Calculated properties

According to ωB97M-V//ωB97X-D3(BJ), the gas-phase ion-pair formation e⁻ + CBrI → CBr⁺ + I⁻ + e⁻ (remark: not checked against measurements) has a minimum energy thermochemically required for the reaction at 0 K of 7.67 eV.
At the B2GP-PLYP-D3(BJ)//ωB97X-D3(BJ) level, the electron-induced dipolar dissociation of gaseous SiF3(NH2) into SiF3⁺ and NH2⁻ (remark: not checked against measurements) shows a minimum energy thermochemically required for the reaction at 0 K of 13.49 eV.